Crystal	Case	Method	½ΔP on switching, c-axis component [μC/cm2]	Mean anion displacement relative to the cations [Å]	Anion effective charge Z_eff averaged over its displacement [e]
Al0.67Sc0.33N (wurtzite), Gd content 4.17% of cation sites	zero stress, single Al30Sc16Gd2N48 SQS, homogeneous polarization switching via the nonpolar h-BN-like phase	r2SCAN+rVV10	106.3	1.034	-3.02